Computed values

DFT-r2SCAN predicts that the Y-Ga-Sn compound Y2GaSn [P21/m, monoclinic] has a net magnetic moment μ of 0.0 Bohr magnetons per atom.
DFT-r2SCAN gives LiMgHf2B5 (lithium magnesium hafnium boride) [R-3m, rhombohedral] a net magnetic moment μ of 0.0 Bohr magnetons per atom.
DFT-r2SCAN predicts that the Nb-Ni compound NbNi3 [P21/m, monoclinic] has a net magnetic moment μ of 0.0 Bohr magnetons per atom.
r2SCAN+rVV10 gives Ta4HgSe (tantalum mercury selenide) [P4mm, tetragonal] a net magnetic moment μ of 0.0 Bohr magnetons per atom.
DFT-r2SCAN predicts that FeAl2B2 [P4/mbm] (remark: the magnetic order is undecided) has a net magnetic moment μ of 0.0 Bohr magnetons per atom.
DFT-r2SCAN predicts that Al4CdAs4S [R3m, rhombohedral] has a net magnetic moment μ of 0.0 Bohr magnetons per atom.
DFT-r2SCAN predicts that TlGa2N3 [Cmc21] has a net magnetic moment μ of 0.0 Bohr magnetons per atom.
DFT-r2SCAN predicts that K2Ir3Ge3 (potassium iridium germanide) [Cmcm, orthorhombic] has a net magnetic moment μ of 0.0 Bohr magnetons per atom.
DFT-r2SCAN gives the Ca-Co compound CaCo3 [Cmcm, orthorhombic] (remark: the magnetic order is undecided) a net magnetic moment μ of 0.0 Bohr magnetons per atom.
r2SCANh gives Ga15AuAs15I [Pm, monoclinic] a net magnetic moment μ of 0.0 Bohr magnetons per atom.
DFT-r2SCAN predicts that MoTi7Lu15LiO40 [P1, triclinic] has a net magnetic moment μ of 0.0 Bohr magnetons per atom.
DFT-r2SCAN predicts that AlV2O4 (aluminum vanadium oxide) [Cmmm, orthorhombic] has a net magnetic moment μ of 0.0 Bohr magnetons per atom.
DFT-r2SCAN predicts that Ta2Si3As [Cmcm, orthorhombic] has a net magnetic moment μ of 0.0 Bohr magnetons per atom.
r2SCAN+rVV10 gives ZrAl8C7 (zirconium aluminum carbide) [R-3m, rhombohedral] a net magnetic moment μ of 0.0 Bohr magnetons per atom.
r2SCAN+rVV10 gives InAlF4 (indium aluminum fluoride) [P4/mbm, tetragonal] a net magnetic moment μ of 0.0 Bohr magnetons per atom.
r2SCAN+rVV10 predicts that Cr2Ge3O12 [I-4, tetragonal] has a net magnetic moment μ of 0.0 Bohr magnetons per atom.